- initially bare Mo(100), after adsorbing 5.1 H per nm², reaction H(g) → H(surface), 0.79 nm² cell: rev-vdW-DF2//r2SCAN+rVV10 (remark: r2SCAN+rVV10 missed its lab check; a rebuilt layer, which a real surface needn't reach; r2SCAN+rVV10's magnetism here may be an artefact) mean reaction energy (from zero up to this coverage) -3.09 eV
- cubic BN, H–H complex (H_i–H_i), charge 0, C3v symmetry, local vibrational mode: the 3rd highest of 3, a bend or wag of H across its bond to B, 2-fold degenerate: HSE06 at r2SCAN's lattice harmonic wavenumber 1903 cm-1
- Zn monomer at an A step, the kind with square microfacets, on Zn(0001): transition-state theory on RPBE with r2SCAN+rVV10's prefactor (remark: the same calculation in r2SCAN+rVV10 missed its lab check on barriers; the prefactor is assumed, and may be tenfold off; only a scale, as the barrier is under 3 kT) rate per path of descending the step by a hop (25 °C) 1.7e+11 s⁻¹, rate per path of descending the step by a hop (100 °C) 2.3e+11 s⁻¹, rate per path of descending the step by a hop (250 °C) 3.3e+11 s⁻¹, rate per path of descending the step by a hop (400 °C) 4e+11 s⁻¹
- wurtzite GaN, Mg–vacancy complex (Mg_Ga–V_Ga), total spin moment of 0 μB in the 0 charge state and 1 μB in the -1 charge state, with a metastable structure in the -1 charge state: HSE (remark: a lower electronic state was found; such barriers missed their lab check, and real ones can be far lower) classical capture barrier from the configuration-coordinate curves (electron capture at charge 0) 0.03 eV, Marcus capture barrier (electron capture at charge 0) 0.02 eV, Marcus capture barrier (hole capture at charge -1) 0.18 eV
- Pd2Si (P-62m, hexagonal), Re diffusion by exchange with a vacancy, substitutional on the Pd site, paired with a Pd vacancy, chemical potentials limited by the elemental phases or spontaneous vacancy formation, competing compounds neglected: PBEsol on r2SCAN geometries (remark: the same calculation in r2SCAN missed its lab check; diffusion in real samples may be far faster) activation energy of diffusion with equilibrium vacancies (Pd-rich) 3.05 eV, activation energy of diffusion with equilibrium vacancies (Si-rich) 1.90 eV
- (111) surface of germanium with every outermost atom terminated by a single hydrogen atom, etch step (*Ge)GeHCl2 → *GeCl + GeHCl(g) (GeHCl leaving), simulation cell of 1.25 nm²: rev-vdW-DF2//r2SCAN+rVV10 (remark: not checked against measurements) reaction energy (to the adsorbed products, before desorption) 0.96 eV
- V_O–H pair near the monoclinic HfO2(001)/amorphous SiO2 heterointerface, 0.7 Å inside the m-HfO2 layer, measured from interface 1: r²SCAN (remark: one site in one model; a metastable level in HSE06; includes a wider rearrangement of the stack; its rebonding leaves an atom further out short of a bond; the same calculation in HSE06 missed its lab check) transition level above valence band of monoclinic HfO2 (+1/0) 4.04 eV, transition level above valence band of monoclinic HfO2 (0/-1) 3.79 eV
- (101) surface of α-cristobalite SiO2 with 4.9 Q³ silanols/nm², band of the rock of CH3 bonded to Hf (the higher in wavenumber of 2 such; one mode per cell) at the reacting site after the step O-H* + Hf(MeCp)2Me(OMe) → O-Hf(MeCp)2Me* + MeOH, in-plane cell area of 1.6 nm²: GGA-PBEsol (remark: such values missed their lab check in r2SCAN+rVV10; the product may have lower forms) harmonic wavenumber 740 cm-1
- Ti5Si3 (P63/mcm, hexagonal), Hf diffusion by exchange with a vacancy, Ti-site substitutional–vacancy pair, vacancy also on the Ti site: PBEsol on r2SCAN geometries (remark: not checked against measurements; a structure wasn't relaxed in its final electronic state; activation energies built on it missed their lab check) migration barrier (along [001]) 2.89 eV, upper bound on the migration barrier (in all three dimensions) 3.68 eV, top of the highest hop in which the guest moves (above the lowest guest-vacancy pair) 2.77 eV
- the gas-phase dissociative ionization e⁻ + Cu(nacnac)(PF3) → Cu(PF3)⁺ + nacnac + 2 e⁻, nacnac: N,N'-dimethyl-2,4-pentanediiminato: r2SCAN-D4//ωB97X-D3(BJ) (remark: not checked against measurements) thermochemical threshold energy at 0 K 11.36 eV
- ordered Hf0.5Zr0.5O2 (Pc, monoclinic), Rh-on-Hf substitution, total spin moment of 1 μB in the -2 charge state and 0 μB in the -3 charge state, with a metastable structure in the -2 charge state: HISS (remark: such values missed their lab check) relaxation energy (charge -2, from the geometry of charge -3) 1.20 eV, Huang Rhys factor (charge -2, from the geometry of charge -3) 34, effective phonon energy (charge -2, along the -2/-3 configuration coordinate) 30 meV, relaxation energy (charge -3, from the geometry of charge -2) 1.22 eV, Huang Rhys factor (charge -3, from the geometry of charge -2) 35, effective phonon energy (charge -3, along the -2/-3 configuration coordinate) 29 meV
- amorphous In-Zn oxide (In:Zn = 2:1), O atom (bonded to 3 In; 3.58 Å from the defect) at an O vacancy (charge +2; the missing O was bonded to 3 In and 1 Zn; nearest metals In at 2.0 Å, Zn at 2.4 Å, In at 2.5 Å, In at 2.6 Å and Zn at 3.2 Å): r²SCAN (remark: not checked against measurements; a learned potential made the glass; without the cell's charged background, about 0.2 eV higher per unit of positive charge; with the core hole its sign may differ) initial-state O 1s binding-energy shift (relative to its element's mean in the defect-free film) 0.30 eV, initial-state O 1s binding-energy shift (relative to the same atom without the defect) 0.21 eV
- HfO2 (Pca21, orthorhombic), Al–vacancy complex (Al_Hf–V_O), charge +2, spin 1/2, on the O site with 4 Hf at a mean 2.18 Å, about C1 symmetry, nucleus: Al with 6 O at 1.92 to 1.96 Å, part of the defect, 1.93 Å from the atom with the most spin: r2SCAN on HSE06 geometries (remark: the electron may be partly the host's own) quadrupole coupling eQVzz/h of ²⁷Al 2.72 MHz, net spin on the atom (in its Voronoi cell) -0.009 electrons
- monoclinic Ga2O3, Ge–Zn complex (Ge_Ga–Zn_Ga), charge +1, spin 1/2, on the Ga site with 4 O at a mean 1.84 Å and the Ga site with 4 O at a mean 1.84 Å, about C1 symmetry, nucleus: Ga with 6 O at 1.93 to 2.07 Å, 2.03 Å from the atom with the most spin: HSE (remark: the isotropic part lacks core polarization) isotropic ⁶⁹Ga hyperfine coupling a -48.6 MHz, axial ⁶⁹Ga hyperfine coupling b (A∥ = a + 2b) -0.15 MHz
- cubic diamond (C), substitutional Au, charge -1, spin 1, about C3v symmetry, nucleus: C with 3 C at 1.48 to 1.49 Å and 1 Au at 1.89 Å, 1.89 Å from the atom with the most spin: HSE isotropic ¹³C hyperfine coupling a -4.60 MHz, axial ¹³C hyperfine coupling b (A∥ = a + 2b) -1.24 MHz, net spin on the atom (in its Voronoi cell) 0.010 electrons, net s spin on the atom (in its PAW sphere) -0.001 electrons, net p spin on the atom (in its PAW sphere) -0.004 electrons
- 3C-SiC (F-43m), Ir on Si's site, 3C polytype, charge 0, spin 1/2, about Cs symmetry, nucleus: C with 4 Si at 1.88 to 1.89 Å, 4.77 Å from the atom with the most spin, mean of 2 alike, the 2nd highest in isotropic coupling's size of 4 such: PBEsol on HSE06 geometries (remark: probably depends on the cell's size) isotropic ¹³C hyperfine coupling a 12.5 MHz, axial ¹³C hyperfine coupling b (A∥ = a + 2b) 0.59 MHz, net spin on the atom (in its Voronoi cell) 0.008 electrons
- non-crystalline In-Zn oxide of metal composition In:Zn = 1:2, O atom (bonded to 3 In and 1 Zn; 2.70 Å from the defect) at an O vacancy holding one H (charge +1; as H on metal; the missing O was bonded to 5 Zn; nearest metals Zn at 1.9 Å, Zn at 2.0 Å, Zn at 2.1 Å, Zn at 2.4 Å and Zn at 2.5 Å): HSE06 on r2SCAN geometries (remark: such values missed their lab check; a learned potential made the glass) quadrupole coupling C_Q of ¹⁷O 2.29 MHz
- bimolecular gas-phase exchange AlH2(CH3) + BH3 → AlH3 + BH2CH3: collision-limit rate theory on PW6B95-D3(BJ)//ωB97X-D3(BJ) (remark: not checked against measurements; no saddle was found, and the real rate may be far lower; the pair may be trapped as a complex) log10 of an upper bound on the rate constant in cm³ molecule⁻¹ s⁻¹ (100 °C, high-pressure limit) -9.2, log10 of an upper bound on the rate constant in cm³ molecule⁻¹ s⁻¹ (200 °C, high-pressure limit) -9.1, log10 of an upper bound on the rate constant in cm³ molecule⁻¹ s⁻¹ (300 °C, high-pressure limit) -9.1, log10 of an upper bound on the rate constant in cm³ molecule⁻¹ s⁻¹ (400 °C, high-pressure limit) -9.1
- β-Si3N4(0001) with 6.0 NH2 and 6.0 NH per nm², etch step (*N)2(*NH)SiF + HCl(g) + NH3(g) → (*N)2SiClF···*NH2 + NH3(g) (HCl adding across the Si-N back bond (to *NH), with NH3 as the proton's relay), 1.50 nm² cell: HSE06-D3(BJ)//r2SCAN+rVV10 with a CCSD(T) cluster correction (remark: not checked against measurements; a proton is already shared or passed in the adsorbed state) co-adsorption energy of both molecules before reaction (negative if bound) -1.52 eV
- the sublimation 1/2 Ti2(dmae)4(C2H4O2)2(s) → TiC10H24N2O4(g) (C2H4O2 has SMILES [O-]CC[O-]), molecular crystal, space group P-1, 1 formula unit per primitive cell: rev-vdW-DF2 (remark: this method missed its lab check on differences between like compounds) change in zero-point energy on sublimation -1.8 kJ/mol
- SiH3Cl adsorbed on Si-terminated PtSi(011) (axes b < a < c) precovered with 4.4 PF3 per nm², in-plane cell area 1.58 nm²: r2SCAN+rVV10//rev-vdW-DF2 (remark: the same calculation in rev-vdW-DF2 missed its lab check on clean surfaces; the layer rearranges into a lower form than its reference; the search may have missed a lower arrangement of the layer) adsorption energy (negative if bound) -0.31 eV, change in adsorption energy from the clean surface (positive if weaker) 0.04 eV
- AlN(0001) with 75% F coverage relative to the top-layer Al sites, O atom (bonded to H and C, and to Al of the surface; donating an H bond to F) of intact adsorbed acetylacetone (enol), 1.00 nm⁻² coverage: PBEsol ΔSCF on r2SCAN+rVV10 geometries (remark: its lab check passed, but had no case like this; the slab has an unscreened polarization field; the slab's own field lowers the top's lines by roughly 0.55 eV against the substrate's; a bond of the surface opens) core-level O 1s binding energy (from the vacuum level of the adsorbate-free surface, calibrated to one measured line) 540.46 eV
- a-HfO2 on a-InGaZn4O7, Zn atom (bonded to 3 O at 1.94 to 2.10 Å and 1 Zn at 2.61 Å; 1.7 Å from the defect's centre; 2.6 Å into the amorphous InGaZn4O7 from the interface) at an O vacancy (charge 0; 2.7 Å into the amorphous InGaZn4O7 from the interface) in a stack: PBEsol ΔSCF on HSE06 geometries (remark: atoms' shifts narrowly missed their lab check; one small model of the interface) core-level Zn 2p binding-energy shift (relative to the same atom without the defect) 0.13 eV, initial-state part of the Zn 2p shift (relative to the same atom without the defect) 0.65 eV, final-state (screening) part of the Zn 2p shift (relative to the same atom without the defect) -0.52 eV
- dimerized Si(100) (2×1) fully covered by OH/H pairs, one per dimer, with the OH groups in line along one side of the row, N atom (in C12H31MoN4; bonded to C and Mo; one of 2 alike) of reacted Mo(NtBu)2(NMe2)2 (turned into C12H31MoN4 (with H from the slab, on O)), 0.42 nm⁻² coverage: r2SCAN on r2SCAN+rVV10 geometries (remark: the surface is metastable, as it has a lower form; other products may be lower; less sure, as electrons probably drifted into a level that the hole pulls down) Bader charge of N (with the core hole, counting its charge) -1.07 e, adsorbate's gain of Bader electrons with the core hole (which overstates the charge transfer) 0.25